## SrMgPd5P2 (No. 123), neutral Mg-on-Sr antisite defect (Mg_{Sr}), 36-atom supercell, referenced to the pure elements
r2SCAN-L results
remark: doubtful: it includes the strain energy of another functional's geometry
ΔEf: 1.62 eV

## OsCd2C6N6 (No. 162), neutral vacancy on the N sublattice (V_{N}), 30-atom supercell, referenced to the pure elements
HSE06 results
remark: doubtful: it includes the strain energy of another functional's geometry
ΔEf: 4.62 eV

## Ti4GeSi (P4/mcc), neutral Ge vacancy, 24-atom cell, from the pure elements
r²SCAN results
ΔEf: 2.84 eV

## Na2RuF6 (No. 162), neutral vacancy on the Na sublattice (V_{Na}), 27-atom supercell, referenced to the pure elements
r²SCAN results
remark: doubtful: the reference from which the result counts may be unsound
ΔEf: 3.42 eV

## Na2LiScCl6 (No. 146), neutral vacancy on the Cl sublattice (V_{Cl}) (site 2 of 2), 40-atom supercell, referenced to the pure elements
GGA-PBEsol results
ΔEf: 4.12 eV

## TiTa2NbMo4 (No. 166), neutral Ti-on-Ta antisite defect (Ti_{Ta}), 32-atom supercell, referenced to the pure elements
PET-OMAD-S (machine-learned potential) results
ΔEf: 0.26 eV

## Ga2B5N6As (Cm), neutral N vacancy (site 5 of 6), 42-atom cell, from the pure elements
HSE06 results
remark: doubtful: it includes the strain energy of another functional's geometry
ΔEf: 3.28 eV

## SrAu10Zn2 (P-1), neutral Zn interstitial, 26-atom cell, from the pure elements
GGA-PBEsol results
ΔEf: 0.75 eV